[r2SCAN-D4//ωB97X-D3(BJ) (ωB97X-V for some structures)] Ni(dmap)2 + OH → Ni(CH3N(CH2)CH2CH(CH3)O)(dmap) + H2O (gas-phase abstraction), dmap: 1-dimethylamino-2-propoxide (remark: the same calculation in ωB97M-V missed its lab check on activation energies): ΔH‡(298 K) relative to separated reactants on the doublet surface = -109.2 kJ mol⁻¹
[PBE0-D3(BJ)//ωB97X-D3(BJ)] vapor-phase ligand metathesis of CuI with SiCl4 giving CuCl and SiCl3I (remark: not checked against measurements; the saddle lies below the separated products): activation enthalpy at 298 K relative to the separated reactants on the singlet surface = 37.4 kJ mol⁻¹
[PW6B95-D3(BJ)//ωB97X-D3(BJ)] gas-phase acac-for-silyl exchange Cu(acac)2 + SiH2Cl2 → Cu(SiHCl2)(acac) + Hacac, Hacac: acetylacetone (enol), acac: acetylacetonate (remark: not checked against measurements): ΔH‡(298 K) relative to separated reactants on the doublet surface = 133.9 kJ mol⁻¹
[r2SCAN-D4//ωB97X-D3(BJ)] the gas-phase protolysis RhF6 + HN(CH3)2 → Rh(N(CH3)2)F5 + HF (remark: the same calculation in ωB97M-V missed its lab check on activation energies; spin-contaminated): ΔH‡(298 K) relative to separated reactants on the doublet surface = -58.2 kJ mol⁻¹
[PBE0-D3(BJ)//ωB97X-D3(BJ)] vapor-phase ligand metathesis of MoI4 with SiCl4 giving MoClI3 and SiCl3I (remark: not checked against measurements): enthalpy of activation at 298 K (triplet pathway, from separated reactants) = 92.3 kJ mol⁻¹
[CCSD(T)//ωB97X-D3(BJ)] protolytic elimination of HCl from WO(OH)3Cl + H2O to form WO(OH)4 in the gas phase (remark: the same calculation in ωB97M-V missed its lab check on activation energies; the saddle lies below the separated products; its basis overbinds saddles with such heavy atoms, so the barrier is probably too low): activation enthalpy at 298 K relative to the separated reactants on the singlet surface = 4.8 kJ mol⁻¹
[ωB97M-V//ωB97X-D3(BJ)] gas-phase protolysis Mo((CH3)3CN)2(N(CH3)2)2 + H2O2 → Mo((CH3)3CN)2(N(CH3)2)(OOH) + HN(CH3)2 (remark: this method missed its lab check on activation energies): activation enthalpy at 298 K relative to the separated reactants on the singlet surface = -13.1 kJ mol⁻¹
[PBE0-D3(BJ)//ωB97X-D3(BJ)] gas-phase ligand exchange Mo(CH2CHCH2)Cp(CO)2 + SiH3N(CH3)2 → Mo(N(CH3)2)Cp(CO)2 + SiH3CH2CHCH2 (remark: not checked against measurements; a lower saddle may exist): activation enthalpy at 298 K relative to the separated reactants on the singlet surface = 188.0 kJ mol⁻¹
[PW6B95-D3(BJ)//ωB97X-D3(BJ)] addition reaction OsO4 + H2S → OsO3(OH)(SH) in the gas phase (remark: not checked against measurements): activation enthalpy at 298 K relative to the separated reactants on the singlet surface = 111.9 kJ mol⁻¹
[PBE0-D3(BJ)//ωB97X-D3(BJ)] gas-phase reaction Ru(acac)2(CO) + SiH3OH → RuH(OSiH3)(acac)2(CO), second reactant: a molecular model of a lone silanol, in its smallest model; surface modeled: silica; acac: acetylacetonate (remark: not checked against measurements): activation enthalpy at 298 K relative to the separated reactants on the singlet surface = 116.7 kJ mol⁻¹
[CCSD(T)//ωB97X-D3(BJ)] reaction CrO2Cl2 + HN(CH3)2 → CrO2(N(CH3)2)Cl + HCl in the gas phase (remark: the same calculation in ωB97M-V missed its lab check on activation energies; its basis overbinds saddles with such heavy atoms, so the barrier is probably too low): activation enthalpy at 298 K relative to the separated reactants on the singlet surface = 20.8 kJ mol⁻¹
[CCSD(T)//ωB97X-D3(BJ)] the gas-phase protolysis TaHCl4 + H2 → TaH2Cl3 + HCl (remark: the same calculation in ωB97M-V missed its lab check on activation energies; its basis overbinds saddles with such heavy atoms, so the barrier is probably too low): activation enthalpy at 298 K relative to the separated reactants on the singlet surface = 133.9 kJ mol⁻¹